DFT results

Y6Zn4GaSn (space group C2/m) by vdW-DF-cx (remark: doubtful: it includes the strain energy of another functional's geometry) → formation energy -0.53 eV per atom
Ti4Cd3 (space group P6/mmm) by HSE06 → density of states within about 0.2 eV of the Fermi level 0.684 states/eV per atom, spin polarisation near the Fermi level -5.59 %, largest spin moment on one atom 0.942 μB
TaNb2Au6Pb3 (space group Cmmm) by PET-OMAD-S (machine-learned potential) → lowest optical phonon at the zone centre (negative if imaginary) 27.18 cm⁻¹
Cs2PbZn2Se4 (space group C2/m) by MACE-MPA-0+D3(BJ) (machine-learned potential) → volume 30.4 Å³ per atom